When a 2D form of ordered In₀.₅Ga₀.₅S is calculated with HSE (remark: doubtful), the VBM depth below vacuum is 7.01 eV.
We ran LAK on a 2D form of InGe₂SbS₅ (remark: doubtful) and found that its VBM depth below vacuum is 6.25 eV.